First-principles data

r2SCAN gives Sb_Zn in MgCd2ZnS4 in #156 (1/4 substitution) a computed widest gap near the Fermi level of 0.820 eV and a computed gap between filled and empty levels of 0.342 eV.

r2SCANh predicts that neutral V_Si (6-fold site) in Si2GeN4 in #74 (28-atom supercell) has a computed widest gap near the Fermi level of 2.778 eV and a computed gap between filled and empty levels of 2.778 eV.